Ni(111) on Y2Si2O7(111) (thortveitite structure) was studied in r2SCAN+rVV10 (remark: this method failed a lab check: a work of adhesion's change between two substrates), where its interfacial work of separation equals 0.99 J/m², its work of adhesion (capped at twice the metal surface energy) equals 0.99 J/m² and its contact angle equals 127 degrees. Within r2SCAN+rVV10 with HSE06 band edges, CaMg2As2(10-11) on an InPO4(010) substrate is found to have a valence band lineup (film measured from the substrate) of 3.55 eV and a conduction band lineup (film measured from the substrate) of 0.87 eV. the Cr(111)/Ti3AlC2(0001) interface was studied in r2SCAN+rVV10, where its interfacial work of separation equals 4.11 J/m², its minimum interfacial distance equals 2.51 Å and its work function difference (film minus the substrate) equals -0.70 eV. Within r2SCAN+rVV10, the GaSb(110)/CdZnTe2(100) [zincblende (110)] interface, coincidence cell 3 is found to have an interfacial work of separation of 0.49 J/m², a minimum distance across the interface of 2.41 Å and an interface dipole of -0.02 eV. the Sc3Si5/Si(001) interface, with segregated In was studied in r2SCAN with HSE06 band edges (remark: this method failed its lab check), where its barrier height Φ_Bn equals 0.07 eV and its barrier height Φ_Bp equals 1.04 eV. a Zr2InN(0001) contact to hexagonal CdSe(0001)A was studied in r2SCAN+rVV10 with HSE06 band edges (remark: this method failed a lab check: a barrier's change between two metals on one substrate), where its barrier height Φ_Bn equals -0.30 eV and its barrier height Φ_Bp equals 1.75 eV. Within r2SCAN, crystalline Cr on amorphous Al2O3 (remark: a learned potential made the glass) is found to have a work function Φ of the detached electrode of 4.799 eV and an unrelaxed W_ad of 3.145 J/m². Cd0.375Mg0.625S0.0625Te0.9375/Mg0.875Cd0.125Te, pseudomorphic on CdTe(001) was studied in HSE06 + spin-orbit coupling, where its conduction band lineup (second layer measured from the first layer) equals 0.315 eV, its valence band lineup (first layer measured from the second layer) equals 0.174 eV, its calculated E_g(first layer) equals 2.151 eV and its calculated E_g(second layer) equals 2.640 eV. Within r2SCAN, the GdSi2/Si(110) interface, with segregated H is found to have an energy per unit interface area of 0.61 J/m². Within r2SCAN+rVV10 with HSE06 band edges, I41/amd HfSiO4(100) on I-42d AgGaSe2(101) is found to have a valence band lineup (film measured from the substrate) of -3.43 eV and a conduction band lineup (film measured from the substrate) of 2.47 eV. the PtGe2(010)/Zn3P2(001) interface was studied in r2SCAN+rVV10, where its minimum interfacial distance equals 2.37 Å and its interface dipole equals 0.42 eV. Within r2SCAN+rVV10 with HSE06 band edges, a hexagonal La(0001) contact to HgI2(001) (remark: this method failed a lab check: a barrier's change between two metals on one substrate) is found to have a barrier height Φ_Bn of 0.06 eV and a barrier height Φ_Bp of 1.71 eV. Within r2SCAN+rVV10 with HSE06 band edges, the PtSe2/GaTe vdW heterojunction (remark: this method failed a lab check: barrier for holes) is found to have a valence band lineup (bottom layer measured from the top layer) of 0.144 eV. Within r2SCAN+rVV10, the BaZnO2(10-10)/KHoS2(0001) interface is found to have an interfacial work of separation of 0.90 J/m², a minimum interfacial distance of 2.39 Å and an interface dipole of 3.04 eV. a Si0.7P0.3O2.15/WSe2 monolayer stack was studied in r2SCAN with hybrid band edges (remark: a learned potential made the glass; this method failed its lab check), where its conduction band lineup (insulator measured from the semiconductor) equals 2.41 eV and its valence band lineup (semiconductor measured from the insulator) equals 5.197 eV. Ta(110) bonded to ThO2(111) was studied in r2SCAN+rVV10 with HSE06 band edges, where its barrier height Φ_Bn equals 1.73 eV. crystalline W3YN4 on amorphous HfSiO4 with 2 O/nm² between them was studied in r2SCAN (remark: a learned potential made the glass; this method failed its lab check), where its effective metal work function equals 5.195 eV. Within r2SCAN+rVV10 with HSE06 band edges, F-43m SiGe(110) on Pnma Sr3SiO(001) is found to have a valence band lineup (film measured from the substrate) of -0.52 eV and a conduction band lineup (film measured from the substrate) of -0.19 eV. Within r2SCAN+rVV10, V(110) bonded to TaSi2(11−21) is found to have a vertical distance across the interface of 1.86 Å. Within r2SCAN with HSE06 band edges, the TaNi3/diamond(111) interface (remark: this method failed its lab check) is found to have a barrier height Φ_Bn of 4.50 eV and a barrier height Φ_Bp of 0.80 eV. Within HSE06, Ge in place of Ga at the interface of Pd(001) on GaN(0001) (1.42×10¹⁴ per cm²) (remark: the cell has a built-in field; a lone dopant may differ; an idealized interface; the same calculation in r2SCAN failed its lab check on Si and Ge) is found to have an n-type SBH of 1.71 eV and a Schottky barrier height for holes of 1.48 eV. Within HSE06 + spin-orbit coupling, GaSb/In0.5625Ga0.4375As0.5Sb0.5 on GaSb(110) is found to have a conduction band lineup (second layer measured from the first layer) of -0.546 eV, a valence band lineup (first layer measured from the second layer) of 0.241 eV, a calculated E_g(first layer) of 0.593 eV and a calculated E_g(second layer) of 0.288 eV. the MoP(0001)/BaNiO3(10-10) interface was studied in r2SCAN+rVV10, where its minimum interfacial distance equals 1.92 Å and its interface dipole equals 1.71 eV. Within r2SCAN+rVV10 with HSE06 band edges, Rh(111) on AlN(10−10) (wurtzite structure) is found to have a barrier height Φ_Bn of 3.45 eV. a RuO2(110) contact to RuAs2(101) was studied in r2SCAN+rVV10 with HSE06 band edges (remark: this method failed a lab check: a barrier's change between two metals on one substrate), where its barrier height Φ_Bn equals 0.66 eV and its barrier height Φ_Bp equals 0.34 eV. a WTe2(001) contact to Ca2Si(100) was studied in r2SCAN+rVV10 with HSE06 band edges (remark: this method failed a lab check: a barrier's change between two metals on one substrate), where its barrier height Φ_Bn equals 0.82 eV and its barrier height Φ_Bp equals -0.14 eV. NaTaO3/KTaO3, pseudomorphic on SrTiO3(001) was studied in a dielectric-dependent hybrid + spin-orbit coupling (remark: this method failed a lab check: barrier for electrons), where its conduction band lineup (second layer measured from the first layer) equals -0.478 eV. Within r2SCAN+rVV10, the Cr(111)/hexagonal CdS(0001)A interface is found to have a minimum interfacial distance of 2.25 Å and an interface dipole of -0.48 eV. a TaRu(101) contact to BaSi2O5(100) was studied in r2SCAN+rVV10 with HSE06 band edges (remark: this method failed a lab check: a barrier's change between two metals on one substrate), where its barrier height Φ_Bn equals 0.87 eV and its barrier height Φ_Bp equals 5.81 eV. Pm-3m AuZn(100) on F-43m CdS(110) was studied in r2SCAN+rVV10 (remark: this method failed a lab check: work of separation), where its interfacial work of separation equals 1.02 J/m². the Ga7Te10(01-12)/ZnSe(110) interface was studied in r2SCAN+rVV10, where its interfacial work of separation equals 0.32 J/m², its minimum interfacial distance equals 2.57 Å and its interface dipole equals -0.07 eV. SrZnF4(112) on a trigonal La2O3(0001) substrate was studied in r2SCAN+rVV10 with HSE06 band edges, where its valence band lineup (film measured from the substrate) equals -2.71 eV and its conduction band lineup (film measured from the substrate) equals -0.33 eV.